crystal; symmetry; case; functional; remark; result
Ta4Pt; I4/m; -; r2SCAN+rVV10+SOC; -; density of electronic states g(E) within roughly 0.4 eV on either side of the Fermi level 0.703 states/eV per atom
ordered InAs0.2Sb0.8(010) surface; Imm2, #44; t_film = 11.4 Å; PBEsol; -; γ_surf 0.5 J/m2
BiSbSeTe2; -; P_Sb defect in a sheet, 1/7 substitution; HSE06; doubtful; ionisation energy 5.5 eV
VHf2S3Se3; Cm, #8; -; HSE12s; -; magnetic moment per atom 0.2 μB/atom